| Formula | Space group | System | Functional | Remark | E_form [eV] |
|---|---|---|---|---|---|
| Hf2TiCr2N5 | R-3m | neutral Cr_Ti, pure-element reservoirs, 40-atom supercell | MACE-MPA-0 (machine-learned potential) | - | 2.69 |
| Pt2SSe | P-4m2 | neutral V_Pt, pure-element reservoirs, 32-atom supercell | r²SCAN | - | 1.92 |
| Pb7HgTe8 | Pmmm | neutral Pb vacancy (site 2 of 4), 32-atom cell, from the pure elements | r²SCAN | - | 2.15 |
| ZrGeSiN4 | I2_12_12_1 | neutral V_N (4-fold site), pure-element reservoirs, 28-atom supercell | PET-OMat-S (machine-learned potential) | - | 2.29 |
| CuRhV6 | Pm-3 | neutral Vac_Rh, pure-element reservoirs, 32-atom supercell | GGA-PBEsol | - | 4.54 |
| W6Ta5Hf | C2/m | neutral V_Ta (site 2 of 3), pure-element reservoirs, 24-atom supercell | r2SCAN+SOC | doubtful: it includes the strain energy of another functional's geometry | 4.94 |
| ThBaCs2S4 | P2/m | neutral S_Th, pure-element reservoirs, 32-atom supercell | mBEEF | doubtful: it includes the strain energy of another functional's geometry | 8.93 |
| AlGa4Zn3Ca2 | P-4m2 | neutral Zn_Ga (site 2 of 3), pure-element reservoirs, 40-atom supercell | r2SCAN+SOC | doubtful: it includes the strain energy of another functional's geometry | 0.22 |
| Al4ZnGeN6 | Cm | neutral V_N (site 3 of 4), pure-element reservoirs, 36-atom supercell | HSE | doubtful: it includes the strain energy of another functional's geometry | 4.12 |
| Ca3NbN3 | Cmcm | neutral Ca vacancy (5-fold site), 28-atom cell, from the pure elements | r²SCAN | - | 3.81 |
| VW3S6Se2 | Imm2 | neutral Se_W (next to 6 S), pure-element reservoirs, 24-atom supercell | r²SCAN | doubtful: it includes the strain energy of another functional's geometry | 5.27 |
| Sn2AuPdLa | P4/nmm | neutral V_Au, pure-element reservoirs, 30-atom supercell | r2SCAN+SOC | doubtful: it includes the strain energy of another functional's geometry | 0.94 |
| Zr4NiSi4 | C2/m | neutral Si vacancy (10-fold site), 27-atom cell, from the pure elements | HSE | doubtful: it includes the strain energy of another functional's geometry | 3.46 |
| Ti2AlO | P63/mmc | neutral Ti-on-Al antisite, 32-atom cell, from the pure elements | SCAN+rVV10 | doubtful: it includes the strain energy of another functional's geometry | 0.22 |
| AlCuMg14 | P-6m2 | neutral V_Mg (next to 2 Al and 10 Mg), pure-element reservoirs, 48-atom supercell | PET-OMAD-S (machine-learned potential) | - | 0.78 |
| Sn3Ge9Si2 | P1 | neutral Si_Sn (site 1 of 3), pure-element reservoirs, 28-atom supercell | r2SCAN+SOC | doubtful: it includes the strain energy of another functional's geometry | 0.00 |
| MnLi2F5 | C2/c | neutral V_Mn, pure-element reservoirs, 32-atom supercell | r²SCAN | doubtful | 7.88 |
| AlGa2InS6 | C2/c | neutral In_Al, pure-element reservoirs, 40-atom supercell | HSE | doubtful: it includes the strain energy of another functional's geometry | 1.28 |
| Pt6TiY | P4/mmm | neutral V_Ti, pure-element reservoirs, 32-atom supercell | MS-B86bl | doubtful: it includes the strain energy of another functional's geometry | 5.01 |
| InKCs2Br4 | P2/m | neutral K_i, pure-element reservoirs, 32-atom supercell | MACE-MPA-0 (machine-learned potential) | - | -0.47 |
| Sn2Ge3 | Cm | neutral O_i, Sn-rich case, periodic cell with 30 atoms | SevenNet-0 (machine-learned potential) | - | -1.78 |
| KB2SbO6 | R-3 | neutral Li_i, pure-element reservoirs, 40-atom supercell | GGA-PBEsol | - | -0.28 |
| BaMgAgGa | R3m | neutral Ag vacancy, 32-atom cell, from the pure elements | HSE | doubtful: it includes the strain energy of another functional's geometry | 0.64 |
| Cu3Pd7 | C2/m | neutral V_Pd (site 2 of 4), Pd-rich case, periodic cell with 30 atoms | GGA-PBEsol | - | 1.49 |